Calculated properties

amorphous As2Se3, reaction As-Se + NH3 → As-NH2 + H-Se of one molecule with one As-Se bond, at one 2.46 Å bond picked for a low transition state, with the attacked As bonded to 3 Se, and the leaving Se to 2 As at an angle of 91° to the bond
functional: r2SCAN+rVV10
remark: this method missed its lab check on reaction energies; a learned potential made the glass
Gibbs energy of reaction Δ_rG (25 °C, all partial pressures 1 bar): 0.81 eV
Gibbs energy of reaction Δ_rG (400 °C, all partial pressures 1 bar): 1.37 eV
Gibbs energy of reaction Δ_rG (900 °C, all partial pressures 1 bar): 2.04 eV

Hf2Si2O5N2 in non-crystalline form, reaction Si-N + HBr → Si-Br + H-N of one molecule with one Si-N bond, at one 1.78 Å bond picked for a low product and as typical, with the attacked Si bonded to 3 O and 1 N, and the leaving N to 3 Si at angles of 116° and 120° to the bond
functional: r2SCAN+rVV10
remark: this method missed its lab check on reaction energies; a learned potential made the glass; the search is unsure in glasses with a metal; the molecule falls apart with next to no barrier
Gibbs energy of reaction Δ_rG (25 °C, all partial pressures 1 bar): 0.11 eV
Gibbs energy of reaction Δ_rG (400 °C, all partial pressures 1 bar): 0.74 eV
Gibbs energy of reaction Δ_rG (900 °C, all partial pressures 1 bar): 1.54 eV

amorphous Al3O3N, reaction Al-N + NH3 → Al-NH2 + H-N of one molecule with one Al-N bond, at one 1.91 Å bond picked as typical, with the attacked Al bonded to 1 O and 3 N, and the leaving N to 4 Al at angles of 87°, 113° and 114° to the bond
functional: r2SCAN+rVV10
remark: this method missed its lab check on reaction energies; a learned potential made the glass; other bonds change too; the search is unsure in glasses with a metal; the attacked bond doesn't fully break
Gibbs energy of reaction Δ_rG (25 °C, all partial pressures 1 bar): 2.46 eV
Gibbs energy of reaction Δ_rG (400 °C, all partial pressures 1 bar): 3.12 eV
Gibbs energy of reaction Δ_rG (900 °C, all partial pressures 1 bar): 3.95 eV

silicon-rich amorphous SiN:H containing 13 at.% hydrogen (modeled as Si52N56H16), reaction Si-Si + H2 → Si-H + H-Si of one molecule with one Si-Si bond, one 2.37-Å bond chosen because its product lies low, the Si under attack bonded to 3 N and 1 Si, the departing Si to 3 N and 1 Si at 98°, 98° and 117° to that bond
functional: r2SCAN+rVV10
remark: this method missed its lab check on reaction energies; the glass is a bond-switching model
Gibbs energy of reaction Δ_rG (25 °C, all partial pressures 1 bar): -0.04 eV
Gibbs energy of reaction Δ_rG (400 °C, all partial pressures 1 bar): 0.47 eV
Gibbs energy of reaction Δ_rG (900 °C, all partial pressures 1 bar): 1.16 eV

La2O3 in non-crystalline form, reaction La-O + HBr → La-Br + H-O of one molecule with one La-O bond, one representative bond of length 2.41 Å between the attacked La (bound to 6 O) and the departing O (bound to 4 La, at 95°, 98° and 110° to the bond)
functional: r2SCAN+rVV10
remark: this method missed its lab check on reaction energies; a learned potential made the glass; other bonds change too; the search is unsure in glasses with a metal; the molecule falls apart with no barrier; the attacked bond doesn't fully break
Gibbs energy of reaction Δ_rG (25 °C, all partial pressures 1 bar): -0.56 eV
Gibbs energy of reaction Δ_rG (400 °C, all partial pressures 1 bar): 0.06 eV
Gibbs energy of reaction Δ_rG (900 °C, all partial pressures 1 bar): 0.85 eV

Ta3N5 in non-crystalline form, reaction Ta-N + H2 → Ta-H + H-N of one molecule with one Ta-N bond, attack at the Ta of one TaN6 unit, 2.18 Å bond taken as typical, leaving N shared by 3 Ta at 92° and 95° to this bond
functional: r2SCAN+rVV10
remark: this method missed its lab check on reaction energies; a learned potential made the glass; other bonds change too; the search is unsure in glasses with a metal; the attacked bond doesn't fully break
Gibbs energy of reaction Δ_rG (25 °C, all partial pressures 1 bar): 1.15 eV
Gibbs energy of reaction Δ_rG (400 °C, all partial pressures 1 bar): 1.67 eV
Gibbs energy of reaction Δ_rG (900 °C, all partial pressures 1 bar): 2.38 eV

WO3 in non-crystalline form, reaction W-O + H2S → W-SH + H-O of one molecule with one W-O bond, at one 1.7 Å bond picked for a low product, with the attacked W bonded to 4 O, and the leaving O to 1 W
functional: r2SCAN+rVV10
remark: this method missed its lab check on reaction energies; a learned potential made the glass; its cells are open ones, with large voids; the search is unsure in glasses with a metal; the attacked bond doesn't fully break
Gibbs energy of reaction Δ_rG (25 °C, all partial pressures 1 bar): -0.41 eV
Gibbs energy of reaction Δ_rG (400 °C, all partial pressures 1 bar): 0.21 eV
Gibbs energy of reaction Δ_rG (900 °C, all partial pressures 1 bar): 0.99 eV